The reaction Ru(EtCp)2 → C14H17Ru* + H* (by C-H scission; Ru(EtCp)2 = bis(ethylcyclopentadienyl)ruthenium) at a full inhibitor layer of ethanol (bound by EtOH → C2H5O* + ½ H2; 6.7 per nm²), less one molecule per cell, on bare tungsten(110) (1.48 nm² surface unit cell, gas-phase pressure of 10 Pa) was studied in transition-state theory on r²SCAN+rVV10 (remark: not checked against measurements; the reference layer relaxed to a lower form; with estimated vibrations), where its Arrhenius activation energy for reaction from the adsorbed state (250 °C) equals 1.17 eV, its log10 of the frequency factor for reaction of the adsorbed molecule in s⁻¹ at 250 °C equals 12.6, its log10 of the surface reaction rate constant relative to the adsorbed state, k in s⁻¹, T = 250 °C equals 1.4, its common logarithm of the rate coefficient for the reverse process (per second) at 250 °C equals 5.6 and its log10 γ (γ = reaction probability per collision) at 250 °C equals -12.1.
The reaction O-H* + Ru(EtCp)2 → O-Ru(EtCp)* + EtCpH (Ru(EtCp)2 = bis(ethylcyclopentadienyl)ruthenium) at a full inhibitor layer of acetic acid (bound by AcOH + OH* → C2H3O2* + H2O; 3.4 per nm²), less one molecule per cell, on amorphous WO3 with 4.1 OH per nm² (a model of tungsten's native oxide) (1.46 nm² cell, gas at 10 Pa) was studied in transition-state theory on optB88-vdW//r²SCAN+rVV10 (remark: not checked against measurements; from a constrained structure, not a true saddle; its electronic state is in doubt; one patch of a glass that a learned potential made; with estimated vibrations), where its Arrhenius activation energy for reaction from the adsorbed state (250 °C) equals 1.37 eV and its log10 of the surface reaction rate constant relative to the adsorbed state, k in s⁻¹, T = 250 °C equals -0.1.
The reaction MoOF4 → MoOF3* + F* at a full inhibitor layer of acetic acid (bound by AcOH → C2H3O2* + ½ H2; 5.6 per nm²), less one molecule per cell, on bare (100) face of TiN (1.78 nm² surface unit cell, gas-phase pressure of 10 Pa) was studied in transition-state theory on r²SCAN+rVV10 (remark: not checked against measurements; with estimated vibrations), where its Arrhenius activation energy for reaction from the adsorbed state (400 °C) equals 0.60 eV, its log10 of the frequency factor for reaction of the adsorbed molecule in s⁻¹ at 400 °C equals 13.2, its log10 of the surface reaction rate constant relative to the adsorbed state, k in s⁻¹, T = 400 °C equals 8.7, its common logarithm of the rate coefficient for the reverse process (per second) at 400 °C equals 12.0 and its log10 of the site-normalised forward rate (s⁻¹) at 400 °C, reverse step neglected equals 4.2.
Within transition-state theory on HSE06-D3(BJ)//r²SCAN+rVV10, the reaction O-H* + AlEt3 → O-AlEt2* + C2H6 (AlEt3 = triethylaluminium) at a full inhibitor layer of (dimethylamino)trimethylsilane (bound by SiMe3(NMe2) + H* → SiC3H9* + C2H7N; 2.8 per nm²), less one molecule per cell, on amorphous SiO2 surface with an OH density of 4.1 nm⁻² (1.45 nm² surface unit cell, gas-phase pressure of 10 Pa) (remark: not checked against measurements; one patch of a glass that a learned potential made; the slab has a lower form; with estimated vibrations) is found to have an Arrhenius activation energy for reaction from the adsorbed state (250 °C) of 0.68 eV, a log10 of the surface reaction rate constant relative to the adsorbed state, k in s⁻¹, T = 250 °C of 6.5, a common logarithm of the rate coefficient for the reverse process (per second) at 250 °C of -11.3, an Arrhenius-form activation energy for release of the gaseous product from the surface at 250 °C of 0.23 eV, a log10(k_des/s⁻¹) of the gaseous product at 250 °C of 12.4 and a log10 γ (γ = reaction probability per collision) at 250 °C of -3.2.
Within transition-state theory on ωB97M-V//r²SCAN+rVV10, the reaction O-H* + Ru(dmbd)(CO)3 → O-Ru(CO)3(dmbd·H)* (Ru(dmbd)(CO)3 = tricarbonyl(2,3-dimethylbutadiene)ruthenium) on amorphous TiO2 surface with an OH density of 4.1 nm⁻² (1.46 nm² surface unit cell, gas-phase pressure of 10 Pa) (remark: r2SCAN+rVV10 missed its lab check on sticking probabilities; a lower path may exist; its electronic state is in doubt; one patch of a glass that a learned potential made) is found to have an Arrhenius activation energy for reaction from the adsorbed state (250 °C) of 0.83 eV, a log10 of the surface reaction rate constant relative to the adsorbed state, k in s⁻¹, T = 250 °C of 4.6 and a log10 of the site-normalised forward rate (s⁻¹) at 250 °C, reverse step neglected of -0.3.
Within transition-state theory on rev-vdW-DF2//r²SCAN+rVV10, the reaction [C2H5S]* + Hf(NMe2)4 → NMe2* + [C2H5S]Hf(NMe2)3 (Hf(NMe2)4 = tetrakis(dimethylamido)hafnium) at a full inhibitor layer of ethanethiol (bound by EtSH → C2H5S* + ½ H2; 6.1 per nm²) on bare copper(111) (1.48 nm² surface unit cell, gas-phase pressure of 10 Pa) (remark: not checked against measurements; a higher saddle may lie on the way; a surface atom is drawn up, over an unknown barrier; an inhibitor lifts off the surface, over an unknown barrier; from a constrained structure, not a true saddle; includes a rearrangement of the surface; the top may be a constrained point on the way into the layer; with estimated vibrations) is found to have an Arrhenius activation energy for reaction from the adsorbed state (250 °C) of 2.72 eV, a log10 of the surface reaction rate constant relative to the adsorbed state, k in s⁻¹, T = 250 °C of -16.3, a common logarithm of the rate coefficient for the reverse process (per second) at 250 °C of 5.1 and a log10 γ (γ = reaction probability per collision) at 250 °C of -32.2.
Within transition-state theory on rev-vdW-DF2//r²SCAN+rVV10, the reaction Ru(EtCp)2 → C14H17Ru* + H* (by C-H scission; Ru(EtCp)2 = bis(ethylcyclopentadienyl)ruthenium) at a full inhibitor layer of 1-hexyne (bound by BuCCH → C6H9* + ½ H2; 6.3 per nm²) on bare ruthenium(0001) (1.57 nm² surface unit cell, gas-phase pressure of 10 Pa) (remark: not checked against measurements; a surface atom is drawn up, over an unknown barrier; from a constrained structure, not a true saddle; with estimated vibrations) is found to have an Arrhenius activation energy for reaction from the adsorbed state (250 °C) of 5.33 eV, a log10 of the surface reaction rate constant relative to the adsorbed state, k in s⁻¹, T = 250 °C of -38.5 and a log10 γ (γ = reaction probability per collision) at 250 °C of -52.7.
Within transition-state theory on HSE06-D3(BJ)//r²SCAN+rVV10, the reaction N-H* + MoF6 → N-MoF5* + HF at a full inhibitor layer of acetic acid (bound by AcOH + NH2* → C2H3O2* + NH3; 4.3 per nm²), less one molecule per cell, on amorphous Si3N4 with 4.3 NH2 and 4.3 NH per 100 Å² of surface (1.16 nm² surface unit cell, gas-phase pressure of 10 Pa) (remark: not checked against measurements; its edge-sharing tetrahedra may be unusually reactive; one patch of a glass that a learned potential made; the slab has a lower form; with estimated vibrations) is found to have an Arrhenius activation energy for reaction from the adsorbed state (400 °C) of 1.21 eV, a log10 of the surface reaction rate constant relative to the adsorbed state, k in s⁻¹, T = 400 °C of 4.1, a common logarithm of the rate coefficient for the reverse process (per second) at 400 °C of 1.2, an Arrhenius-form activation energy for release of the gaseous product from the surface at 400 °C of 0.32 eV, a log10(k_des/s⁻¹) of the gaseous product at 400 °C of 13.1 and a log10 γ (γ = reaction probability per collision) at 400 °C of -8.1.
Within transition-state theory on HSE06-D3(BJ)//r²SCAN+rVV10, the reaction [C4H9S]* + HfI4 → I* + [C4H9S]HfI3 at a full inhibitor layer of butanethiol (bound by BuSH + OH* → C4H9S* + H2O; 3.3 per nm²) on amorphous HfO2 surface with an OH density of 6.7 nm⁻² (1.19 nm² surface unit cell, gas-phase pressure of 10 Pa) (remark: not checked against measurements; from a constrained structure, not a true saddle; one patch of a glass that a learned potential made; with estimated vibrations) is found to have an Arrhenius activation energy for reaction from the adsorbed state (250 °C) of 0.75 eV, a log10 of the surface reaction rate constant relative to the adsorbed state, k in s⁻¹, T = 250 °C of 5.9 and a log10 γ (γ = reaction probability per collision) at 250 °C of 0.0.
The reaction Et2S → C4H9S* + H* (by C-H scission; Et2S = diethyl sulfide) on bare molybdenum(110) (1.12 nm² surface unit cell, gas-phase pressure of 10 Pa) was studied in transition-state theory on rev-vdW-DF2//r²SCAN+rVV10 (remark: this method missed its lab check on sticking probabilities), where its Arrhenius activation energy for reaction from the adsorbed state (250 °C) equals 0.47 eV, its log10 of the surface reaction rate constant relative to the adsorbed state, k in s⁻¹, T = 250 °C equals 8.4, its common logarithm of the rate coefficient for the reverse process (per second) at 250 °C equals 3.6 and its log10 γ (γ = reaction probability per collision) at 250 °C equals 0.0.
The reaction MoO2Cl2 → MoO2Cl* + Cl* at a full inhibitor layer of acetic acid (bound by AcOH → C2H3O2* + ½ H2; 6.8 per nm²), less one molecule per cell, on bare cobalt(0001) (1.47 nm² surface unit cell, gas-phase pressure of 10 Pa) was studied in transition-state theory on optB88-vdW//r²SCAN+rVV10 (remark: not checked against measurements; the inhibitors move aside, over an unknown barrier; with estimated vibrations), where its Arrhenius activation energy for reaction from the adsorbed state (400 °C) equals 0.27 eV, its log10 of the surface reaction rate constant relative to the adsorbed state, k in s⁻¹, T = 400 °C equals 11.2, its common logarithm of the rate coefficient for the reverse process (per second) at 400 °C equals 10.9 and its log10 of the site-normalised forward rate (s⁻¹) at 400 °C, reverse step neglected equals 4.2.
Within transition-state theory on HSE06-D3(BJ)//r²SCAN+rVV10, the reaction O-H* + MoF6 → O-MoF5* + HF on amorphous Ta2O5 surface with an OH density of 4.7 nm⁻² (1.27 nm² surface unit cell, gas-phase pressure of 10 Pa) (remark: r2SCAN+rVV10 missed its lab check on sticking probabilities; a lower path may exist; a proton moves first, over the path's highest saddle; includes a surface proton's move; one patch of a glass that a learned potential made; other bonds change too; the slab has a lower form) is found to have an Arrhenius activation energy for reaction from the adsorbed state (250 °C) of 0.04 eV and a log10 of the surface reaction rate constant relative to the adsorbed state, k in s⁻¹, T = 250 °C of 12.7.
The reaction PH2(tBu) → C4H10P* + H* (by P-H scission, with the H going to the surface's N or O, opening one of the surface's Si-N bonds; PH2(tBu) = (tert-butyl)phosphine) on amorphous Si2N2O (1.7 NH2/nm², 3.4 OH/nm², 3.4 NH/nm²) (1.18 nm² surface unit cell, gas-phase pressure of 10 Pa) was studied in transition-state theory on r²SCAN+rVV10 (remark: this method missed its lab check on sticking probabilities; its edge-sharing tetrahedra may be unusually reactive; one patch of a glass that a learned potential made; the slab has a lower form), where its Arrhenius activation energy for reaction from the adsorbed state (250 °C) equals 1.72 eV, its log10 of the frequency factor for reaction of the adsorbed molecule in s⁻¹ at 250 °C equals 11.5, its log10 of the surface reaction rate constant relative to the adsorbed state, k in s⁻¹, T = 250 °C equals -5.2, its common logarithm of the rate coefficient for the reverse process (per second) at 250 °C equals -2.7 and its log10 of the site-normalised forward rate (s⁻¹) at 250 °C, reverse step neglected equals -12.8.
Within transition-state theory on optB88-vdW//r²SCAN+rVV10, the reaction [C2H5O]* + MoO2Cl2 → Cl* + [C2H5O]MoO2Cl at a full inhibitor layer of ethanol (bound by EtOH + OH* → C2H5O* + H2O; 5.4 per nm²) on amorphous Al2O3 surface with an OH density of 7.2 nm⁻² (1.11 nm² surface unit cell, gas-phase pressure of 10 Pa) (remark: not checked against measurements; an unconfirmed saddle; one patch of a glass that a learned potential made; the slab has a lower form; with estimated vibrations) is found to have an Arrhenius activation energy for reaction from the adsorbed state (400 °C) of 0.32 eV, a log10 of the surface reaction rate constant relative to the adsorbed state, k in s⁻¹, T = 400 °C of 10.8, a common logarithm of the rate coefficient for the reverse process (per second) at 400 °C of 11.3 and a log10 γ (γ = reaction probability per collision) at 400 °C of -0.7.
Within transition-state theory on optB88-vdW//r²SCAN+rVV10, the reaction [C4H9O3P]H* + Hf(NMe2)4 → [C4H9O3P]Hf(NMe2)3* + HNMe2 (Hf(NMe2)4 = tetrakis(dimethylamido)hafnium) at a full inhibitor layer of butylphosphonic acid (bound by BuPO3H2 + OH* → PC4H10O3* + H2O; 5.6 per nm²) on Cu2O(100) with 5.6 bridging OH per nm² (a model of copper's native oxide) (1.43 nm² cell, gas at 10 Pa) (remark: not checked against measurements; from a constrained structure, not a true saddle; with estimated vibrations) is found to have an Arrhenius activation energy for reaction from the adsorbed state (250 °C) of 5.65 eV, a log10 of the surface reaction rate constant relative to the adsorbed state, k in s⁻¹, T = 250 °C of -44.5 and a log10 γ (γ = reaction probability per collision) at 250 °C of -57.4.